C16H6S6 (space group C2/c), at p = 3 GPa | r2SCAN+D3(BJ) (remark: without LO-TO splitting) | top optical phonon 3271 cm⁻¹